At the PBEsol level, B6O in R-3m shows a formation energy per atom of -0.72 eV atom⁻¹.
At the r2SCAN+U level, Mn2Sc2SiF6 in Fd-3m, cubic shows a bulk elastic modulus of 79 GPa.
According to r2SCAN+rVV10, NiSe in Cmc21, orthorhombic has a theoretical density of 7.10 g cm⁻³, a cohesive energy per atom of 4.14 eV atom⁻¹ and a Fermi-level density of states of 0.457 per eV per atom. Experimentally, NiSe (phase not stated) has a cohesive energy of 728 kJ/mol (heats of formation). Experimentally, NiSe (γ, millerite type, R3m) has a density of 7.114 g/cm³ (powder, X-ray).
According to HSE06+D3, NdTiTe3 in Pnma, orthorhombic has a formation energy per atom of -1.32 eV atom⁻¹.
At the r2SCAN level, Pt8ReO4(PO4)(SO4)6 in P-4, tetragonal shows a theoretical density of 6.15 g cm⁻³, an energy relative to competing phases of 30 meV per atom and a cohesive energy per atom of 4.51 eV atom⁻¹.
According to r2SCAN, Sc9B in P-6m2, hexagonal has an average volume per atom of 22.5 Å^3/atom.
According to r2SCAN, PdVSe4 in P63/mmc, hexagonal has an average volume per atom of 21.4 Å^3/atom.
According to AFQMC on the volume (with the RPA's size correction), AcAgOSe in P4/nmm, tetragonal has a volume from auxiliary-field quantum Monte Carlo of 21.04 Å^3/atom, an auxiliary-field quantum Monte Carlo correction to the volume of -1.6 % and an AFQMC bulk modulus of 66 GPa.
At the r2SCAN+U level, CoScVO4 in Imma, orthorhombic shows a formation energy per atom of -2.67 eV atom⁻¹.
At the optB86b-vdW level, CsBiO in P-3m1, trigonal shows a formation energy per atom of -0.98 eV atom⁻¹.
According to r2SCAN, Gd3Y13O23 in P1, triclinic has an average volume per atom of 15.5 Å^3/atom.
At the r2SCAN+rVV10 level, NiGa2Sb3 in Pm, monoclinic shows a magnetization M of 0.00 μB per atom.
At the HSE06 level, In2Se3 in P-3m1, trigonal shows a calculated band gap E_g of 0.61 eV. In the lab, In2Se3 (α) shows a band gap of 1.35 eV.
According to r2SCAN, Mg4VO5 in R-3m, rhombohedral has a calculated smallest direct band-gap energy E_g,dir of 2.24 eV.
At the PBEsol+DMFT at 600 K with a fixed double counting, paramagnetic level, Li5Fe3Co2RuAs6 in Pmm2, orthorhombic (double counting: fixed, bands: pbesol, kelvin: 600) shows a DMFT spectral gap in the paramagnetic state of 0.0 eV, a m*/m_band (DMFT) of 2.13, a Sommerfeld constant per formula unit calculated within DMFT of 52.8 mJ/(mol K²), a DMFT long-time local moment along one axis in the paramagnetic state, maximum over sites of 1.14 Bohr magnetons and a largest equal-time local moment ⟨m_z²⟩^(1/2) from dynamical mean-field theory (DMFT) of 2.12 Bohr magnetons.
At the r2SCAN+rVV10 level, AlVSeS3 in P21/m, monoclinic shows a calculated band gap E_g of 0.00 eV.
At the HSE06 level, Li2Se2O7 in P-1, triclinic shows a formation energy per atom of -1.08 eV atom⁻¹.
According to r2SCAN, Zr3TaRe4 in Im-3m, cubic has an average volume per atom of 17.3 Å^3/atom.
At the r2SCAN+rVV10 level, Zn2Nb2Te5 in P1, triclinic shows an average volume per atom of 26.6 Å^3/atom.
According to r2SCAN+U, ordered Sr0.25Ca0.75CrO2 in P4/mmm, tetragonal has a formation energy per atom of -2.57 eV atom⁻¹.
According to r2SCAN, MoMn in Pm-3m has a formation energy per atom of 0.23 eV atom⁻¹.
According to r2SCAN, CrRh2Pt in P4/mmm, tetragonal has a bulk elastic modulus of 233 GPa.
At the r2SCAN level, CdPo in P42/mnm, tetragonal shows a theoretical density of 6.58 g cm⁻³, an energy relative to competing phases of 45 meV per atom and a cohesive energy per atom of 1.94 eV atom⁻¹. In the lab, CdPo (sphalerite, F-43m) shows a density of 7.2 g/cm³.
According to r2SCAN, Ag2HfIrO5 in Pm, monoclinic (remark: the magnetic order is undecided) has a magnetization M of 0.08 μB per atom.